ZnFe (No. 123) by r2SCAN (remark: the crystal is unstable) → energy liberated by reaction with solid Al 1.00 eV per Al atom
Mg₆LaGe₂ (No. 12) by r2SCAN (remark: the crystal is unstable) → energy liberated by reaction with solid Al 0.56 eV per Al atom
C49 TiSi2 (Cmcm) by r2SCAN → energy liberated by reaction with solid Al 0.14 eV per Al atom, mass of Al taken up in step 1 relative to initial sample mass 6.5 %
Y2CuAl3 (R-3m) by r2SCAN (remark: the crystal is unstable) → energy liberated by reaction with solid Al 0.75 eV per Al atom
Al₁₆Pd₇Sc₆ (No. 225) by r2SCAN → energy liberated by reaction with solid Al 0.34 eV per Al atom, mass of Al taken up in step 1 relative to initial sample mass 21.1 %
BiGa₂La₅ (No. 140) by r2SCAN → energy liberated by reaction with solid Al 0.80 eV per Al atom, mass of Al taken up in step 1 relative to initial sample mass 5.2 %
La₁₀Si₈O₃ (No. 191) by r2SCAN → energy liberated by reaction with solid Al 0.64 eV per Al atom, mass of Al taken up in step 1 relative to initial sample mass 13.0 %
Al₅Cu₂Zr (No. 139) by r2SCAN (remark: the crystal is unstable) → energy liberated by reaction with solid Al 0.19 eV per Al atom